Simulation summary

At the revPBE level, Mo4FeCoB4 (P4/m) (+2% biaxial strain in the (110) plane) shows an electronic density of states near the Fermi level (within about 0.2 eV) of 0.577 states/eV per atom, a spin polarization around the Fermi energy of -10.61 % and a highest spin moment of any atom of 1.955 Bohr magnetons. According to WC+SOC, niobium phosphide (NbP) (P-6m2, no. 187) ((10-10) biaxial strain, ε = -2.25%) has an electronic density of states near the Fermi level (within about 0.2 eV) of 0.325 states/eV per atom and an average vF of 3.287 10⁵ m/s. According to LAK, ScInAl2As4 (P4/mmm, no. 123) has an electronic density of states near the Fermi level (within about 0.2 eV) of 0.271 states/eV per atom. At the vdW-DF-cx level, ordered Ta0.5Nb0.5W (P2/m, no. 10) (uniaxially strained by -3% along [100], zero transverse strain) shows an electronic density of states near the Fermi level (within about 0.2 eV) of 0.605 states/eV per atom.